DFT results

| crystal | case | functional | remark | result |
|---|---|---|---|---|
| amorphous-phase Si2N2O | reaction Si-O + H2O → Si-OH + H-O of one molecule with one Si-O bond, average of 3 typical bonds | r²SCAN+rVV10 | barely checked against measurements; a learned potential made the glass; probably about 0.2 eV too low, to judge by coupled cluster on molecules; at some sites the attacked bond doesn't fully break; at some sites it includes the molecule's move from another atom, where it may react more easily | reaction barrier measured from the molecule's most stable state beside the bond 2.41 eV |
| Si(110) slab with one H adsorbed on each Si atom of the top layer | reaction Si-H* + MoO2Cl2 → Si-(MoO2Cl2·H)*, cell footprint 1.25 nm² | optB88-vdW//r²SCAN+rVV10 | r2SCAN+rVV10 missed its lab check on barriers | barrier height measured from the adsorbed state 0.82 eV; ETS − E(separated reactants) 0.37 eV |
| fluorinated α-Al2O3(0001), θ(F) = 10.2 nm⁻² | ligand transfer F* + Hhfac → hfac* + HF, which hands hfac to a top Al atom (originally bonded to 2 O and 2 F), simulation cell with a 1.37 nm² cross-section parallel to the surface | rev-vdW-DF2//r²SCAN+rVV10 | r2SCAN+rVV10 missed its lab check on barriers; the starting site has a lower form | barrier height measured from the adsorbed state 0.72 eV; transition-state energy vs. reactants at infinite separation -0.30 eV; backward barrier from the adsorbed product state 0.24 eV; overall barrier including desorption (largest rise from any state to a later one) 0.72 eV |
| W(110) at a terrace loading of 0.9 Cl/nm² | etch step *WOCl + *Cl → WOCl2(g) (the W is an adatom, and takes Cl from the terrace), simulation cell with a 1.13 nm² cross-section parallel to the surface | RPBE//r²SCAN+rVV10 | not checked against measurements; a higher saddle may lie on the way; a lower path may exist | activation barrier 1.16 eV; backward barrier from the adsorbed product state 0.44 eV |